Within PBEsol, orthorhombic KNa₂CdH₅ (Immm, #71) is found to have a lowest optical phonon at the zone centre (negative if imaginary) of 65.72 cm⁻¹, a mean electronic relative permittivity of 4.341 and a long-wavelength refractive index (mean over directions) of 2.083.

Within TASK, hexagonal Zr₂NS (P6₃/mmc, #194) is found to have a density of states within about 0.2 eV of the Fermi level of 0.362 states/eV per atom.

rhombohedral vanadium diselenide (R3m, #160) (at 2 GPa) was studied in r²SCAN+D3(BJ), where its lattice constant a equals 3.305 Å, its lattice constant c equals 18.43 Å, its density equals 5.968 g/cm³, its mean distance to the nearest neighbour equals 2.475 Å, its shortest distance from V to its first shell of neighbours equals 2.473 Å and its longest distance from V to its first shell of neighbours equals 2.478 Å.

Mg3CdO4 (Cmmm) was studied in revTPSS, where its calculated band gap equals 2.3 eV.